wurtzite GaN (P63mc), As on Ga's site, net spin 0 μB at charge +2 and 1 μB at charge +1 by HISS (remark: one charge is never the lowest (negative U); this method missed its lab check) -> transition level above valence band (+2/+1) 3.52 eV, transition level below conduction band (+2/+1) 0.54 eV
beta-Si3N4 (P63/m), C on Si's site next to interstitial H, charge +1, atom: N with 1 C at 1.37 Å and 2 Si at 1.82 Å, 1.4 Å from the defect by HSE06 ΔSCF on r2SCAN geometries (remark: such values missed their lab check) -> core-level N 1s binding-energy shift (relative to the same site in the perfect crystal) 2.05 eV, core-level N 1s binding-energy shift (relative to the mean over N's sites in the perfect crystal) 2.15 eV